Crystal  Space group  System  Theory  Distance between the Al-Sc neighbours that the load stretches most (at 15% tensile strain) [Å]  Distance between the Al-Sc neighbours that the load stretches most (at 18% tensile strain) [Å]  Distance between the Al-Sc neighbours that the load stretches most (at 21% tensile strain) [Å]
cubic scandium trialuminide  Pm-3m, no. 221  L1₂ structure, uniaxial deformation normal to (110) with the transverse lattice parameters held fixed  r²SCAN  3.320  3.407  3.493